Computed values

ωB97X-D3(BJ) predicts that the product complex of the gas-phase ligand exchange Al(CH3)F2 + Al(CH3)3 → Al(CH3)2F + Al(CH3)2F (total electron spin 0) has an Al–F distance (bond broken in the reaction) of 1.84 angstrom, an aluminum-fluorine bond order from Mayer analysis for the bond that the reaction breaks of 0.56, an Al–C distance (bond broken in the reaction) of 4.04 angstrom, an aluminum-carbon bond order from Mayer analysis for the bond that the reaction breaks of 0.00, an Al–C distance (bond formed in the reaction) of 1.94 angstrom and a Mayer bond index of the Al-C bond that the reaction creates of 1.12.